Simulation summary

| Crystal | Symmetry | Theory | Result |
|---|---|---|---|
| In4Te3 | Pnnm, #58 | r²SCAN+rVV10 | phonon cutoff frequency 205 cm-1; mean vibrational frequency 91 cm-1; equivalent Debye temperature for the first phonon frequency moment 175 K; largest gap in the phonon spectrum 32 cm-1; zero-point energy 17.0 meV per atom; cV(298 K) 0.203 J/(g K) |
| MgCN2 | R-3m | r²SCAN | phonon cutoff frequency 2286 cm-1; highest LO phonon frequency at Γ 2284 cm-1; mean vibrational frequency 598 cm-1; equivalent Debye temperature for the first phonon frequency moment 1146 K; largest gap in the phonon spectrum 706 cm-1; zero-point energy 111.1 meV per atom |
| Tl3VSe4 | I-43m | r²SCAN+rVV10 | phonon cutoff frequency 381 cm-1; highest LO phonon frequency at Γ 381 cm-1; mean vibrational frequency 114 cm-1; equivalent Debye temperature for the first phonon frequency moment 219 K; largest gap in the phonon spectrum 137 cm-1; zero-point energy 21.2 meV per atom |
| InO4Ta | Pnc2, #30 | r²SCAN | phonon cutoff frequency 850 cm-1; mean vibrational frequency 363 cm-1; equivalent Debye temperature for the first phonon frequency moment 697 K; largest gap in the phonon spectrum 0 cm-1; zero-point energy 67.6 meV per atom; cV(298 K) 0.316 J/(g K) |